Calculated properties

Within r2SCAN+rVV10, a loss peak (mostly the O-H stretch of hydrogen-bonded OH bonded to Hf) in the infrared difference spectrum (after less before, reacting groups only, field normal to the surface, 20 cm-1 line width) of the step O-H* + O-Hf(OH)3* → (O)2Hf(OH)2* + H2O (earlier: HfCl4 binds at O-H and loses Cl as HCl, then H2O replaces the grafted group's Cl with OH, releasing HCl (three times)) on a-SiO2 (4.1 OH/nm²) (1.5 nm² cell) (remark: such values missed their lab check in r2SCAN+rVV10; one small patch, and a learned potential made the glass; the product may have lower forms) is found to have a harmonic vibrational frequency of 3777 cm-1.